Calculated properties

According to r²SCAN, Hf substituting for Al in rhombohedral LaAlO3 (R-3c) (1 in 8) (remark: doubtful) has a substitution energy of 1.93 eV.
At the GGA-PBEsol level, the point defect Ti_V in V2NbMoS8 (Imm2, no. 44) (1 in 4) (remark: doubtful: it includes the strain energy of another functional's geometry) shows a substitution energy of -0.68 eV.
At the GGA-PBEsol level, the point defect Sr_K in RbK2I3 (Immm, no. 71) (1 in 10) (remark: doubtful: it relaxed to a cell whose proportions differ from the given one's by over 8%) shows a substitution energy of 1.05 eV.
At the r²SCAN level, the point defect As_Co in MnCo2Sn (Fm-3m, no. 225) (1 in 16) shows a substitution energy of 1.55 eV.
At the BEEF-vdW level, N substituting for C in Ti4AuZnC2 (P-6m2) (1 in 8) (remark: doubtful: it includes the strain energy of another functional's geometry) shows a substitution energy of -1.76 eV.
At the GGA-PBEsol level, Co substituting for Ni in Ta3Ni (Pm-3n) (1 in 8) shows a substitution energy of -0.11 eV.
According to rVV10, the point defect Zr_Ti (7-fold site) in Ti5Te4 (I4/m, no. 87) (1 in 15) (remark: doubtful: it includes the strain energy of another functional's geometry) has a substitution energy of -0.15 eV.
At the GGA-PBEsol level, Au substituting for Zn in Sc4ZrZn (P4/mmm) (1 in 4) shows a substitution energy of -0.83 eV.
According to HSE06, the point defect O_P (site 1 of 2) in In3NPAs (Cm, no. 8) (1 in 6) (remark: doubtful: it includes the strain energy of another functional's geometry) has a substitution energy of -1.08 eV.
At the PET-MAD-S 1.6 (machine-learned potential) level, the point defect Pb_Cu in LaCuZr2N4 (P21/m, no. 11) (1 in 4) shows a substitution energy of 4.16 eV.
According to GGA-PBEsol, the point defect Ti_Ta in TaAu4 (C2/m, no. 12) (1 in 6) has a substitution energy of -1.56 eV.
At the HSE06 level, the point defect Pb_Si (site 2 of 2) in ordered Sn0.25Si0.25Ge0.5 (P-4m2, no. 115) (1 in 6) (remark: doubtful: it includes the strain energy of another functional's geometry) shows a substitution energy of 0.49 eV.
According to GGA-PBEsol, the point defect As_Sn in ordered Sn0.125Si0.875 (I-42m, no. 121) (1 in 4) has a substitution energy of 0.04 eV.
According to PBEsol+D3(BJ), Bi substituting for Se (6-fold site) in BaCu4Se3 (Cmcm) (1 in 12) (remark: doubtful: it includes the strain energy of another functional's geometry) has a substitution energy of 1.49 eV.
According to GGA-PBEsol, the point defect In_Al in Fe4AlSi3 (P4/mmm, no. 123) (1 in 4) has a substitution energy of 2.96 eV.
At the r²SCAN level, the point defect Al_In (4-fold site) in Au2CuIn2Sn (P-4m2, no. 115) (1 in 8) shows a substitution energy of -0.28 eV.
At the GGA-PBEsol level, Ag substituting for Cd (site 3 of 4) in Cd4Zn2S3Te3 (P1) (1 in 8) shows a substitution energy of 1.26 eV.
According to GGA-PBEsol, the point defect Ag_Ir in IrPd3Al4 (R3, no. 146) (1 in 4) has a substitution energy of 1.00 eV.
According to HSE06, Nb substituting for Hf in HfIrCu4 (F-43m) (1 in 4) (remark: doubtful: it includes the strain energy of another functional's geometry) has a substitution energy of 0.68 eV.
According to r²SCAN, Pb substituting for Ga in Hf2TiGa2 (P4/mbm) (1 in 12) (remark: doubtful) has a substitution energy of 1.50 eV.
At the r²SCAN level, the point defect P_Sb in Ag3SbSe3 (R-3, no. 148) (1 in 4) shows a substitution energy of 1.25 eV.
According to GGA-PBEsol, Ag substituting for Zn (site 2 of 3) in Ca2Pt3PdZn4 (C222) (1 in 12) (remark: doubtful: it relaxed to a cell whose proportions differ from the given one's by over 8%) has a substitution energy of 0.84 eV.
At the GGA-PBEsol level, the point defect Rh_Fe in K2FeC4O4 (Fddd, no. 70) (1 in 4) shows a substitution energy of 3.04 eV.
According to GGA-PBEsol, Ca substituting for Mn in Heusler MnCo2Si (Fm-3m) (1 in 8) has a substitution energy of 2.08 eV.
According to HSE06, the point defect Te_Po in Sr2MgPoO6 (C2/m, no. 12) (1 in 4) (remark: doubtful: the cell isn't fully relaxed) has a substitution energy of -2.65 eV.
According to r²SCAN, the point defect B_C (next to 1 Si, 2 Ti and 1 W) in WTi2SiC4 (Pm, no. 6) (1 in 16) has a substitution energy of 1.24 eV.
At the PET-MAD-S 1.6 (machine-learned potential) level, the point defect Ga_Al in La2Ni4AlP3 (P-4m2, no. 115) (1 in 4) shows a substitution energy of 0.11 eV.
At the SCAN+rVV10 level, Bi substituting for Sb in Zr6PtSb2 (P31m) (1 in 12) (remark: doubtful: it includes the strain energy of another functional's geometry) shows a substitution energy of 0.76 eV.
At the BLYP level, the point defect Na_Ti (15-fold site) in hexagonal Ti5Si3 (1 in 20) (remark: doubtful: it includes the strain energy of another functional's geometry) shows a substitution energy of 2.16 eV.
According to BEEF-vdW, the point defect Al_Si (site 1 of 4) in ordered Hf0.5Ti0.5WSi2 (Pm, no. 6) (1 in 16) (remark: doubtful: it includes the strain energy of another functional's geometry) has a substitution energy of 0.58 eV.
According to r²SCAN, the point defect Fe_Cu in MgCu4In (F-43m, no. 216) (1 in 16) has a substitution energy of 0.76 eV.
According to r²SCAN, the point defect Ta_Nb in NbMo4 (I4/m, no. 87) (1 in 5) has a substitution energy of -0.16 eV.